{"compound": "CoNi2", "system": "(0001) film, about 12 Å thick ({111} on the underlying cubic axes), with Cu for the outermost Ni", "method": "DFT (PBEsol)", "nearest-neighbor distance averaged over all atoms [angstrom]": 2.431, "distance between the outermost atomic planes [angstrom]": 10.10, "nearest-neighbour distance from a substitution site to the rest of the slab [angstrom]": 2.508}
{"compound": "GaAlN2", "space_group": "Pmn21", "method": "PET-OMAD-S (machine-learned potential)", "cell volume per atom [Å³/atom]": 10.9}
{"compound": "WMo3Se8", "space_group": "Pmm2", "system": "neutral Se-on-Mo antisite (site 2 of 3), 24-atom cell, from the pure elements", "method": "PBE+D3(BJ)", "formation enthalpy [eV]": 5.15}
{"compound": "CdCl2", "space_group": "R-3m, No. 166", "system": "Sb incorporated on the Cd sublattice (Sb_Cd), 8.33% Sb-doped", "method": "PBE+D3(BJ)", "net magnetic moment of the simulation cell (spin only) [μB]": 1, "highest spin moment of any atom [μB]": 0.365}
{"compound": "WSSe", "space_group": "P-3m1, No. 164", "system": "freestanding sheet, layer count 1", "method": "PBE+D3(BJ)", "cleavage energy [J m⁻²]": 0.57}
{"compound": "(010) ordered Sc0.6In0.4N surface", "space_group": "Immm, No. 71", "system": "thickness t = 4.5 Å", "method": "DFT (PBEsol)", "surface formation energy [J m⁻²]": 1.07}
{"compound": "Janus SnSSe", "space_group": "P3m1, No. 156", "system": "freestanding sheet, thickness of 2 layers", "method": "PBE+rVV10L", "remark": "doubtful", "EA [eV]": 5.57}
{"compound": "NiSi2", "space_group": "Fm-3m", "method": "DFT (PBE)", "remark": "doubtful: it includes the strain energy of another functional's geometry", "heat of formation [eV/atom]": -0.34, "measured": "formation enthalpy = -94.2 kJ/mol (298 K)"}
{"compound": "ordered Sn0.25Si0.5Ge0.25O2", "space_group": "Pmmm, No. 47", "method": "MACE-MPA-0 (machine-learned potential)", "bulk modulus [GPa]": 221}
{"compound": "ordered Mg0.5Zn0.5SnO3", "space_group": "R3, No. 146", "system": "neutral missing Zn atom (V_Zn), 40-atom simulation cell", "method": "DFT-LDA", "average outward movement of the atoms coordinating the defect site [angstrom]": 0.117, "maximum host-atom displacement [angstrom]": 0.168}
{"compound": "PbSO3", "space_group": "P2_1/m, No. 11", "method": "DFT (PBE)", "computed smallest direct gap [eV]": 3.315}
{"compound": "ordered Cd0.5Zn0.5Se", "space_group": "Pmc2_1, No. 26", "system": "neutral native Cd interstitial (Cd_i), 32-atom simulation cell", "method": "DFT (PBE)", "maximum host-atom displacement [angstrom]": 0.181}